| Formula | Functional | W–H internuclear separation for the new bond in the first-listed product [Å] | Mayer bond order between the newly bonded W and H atoms in the first product | Hirshfeld charge of W in the first product [e] | Distance between the newly bonded B and F atoms in the second product [Å] | Mayer bond order between the newly bonded B and F atoms in the second product | q_Hirshfeld(B) in product 2 [e] |
|---|---|---|---|---|---|---|---|
| bimolecular gas-phase exchange WH2F4 + BH3 → WH3F3 + BH2F | ωB97X-D3(BJ) | 1.72 | 0.82 | 0.69 | 1.32 | 1.21 | 0.26 |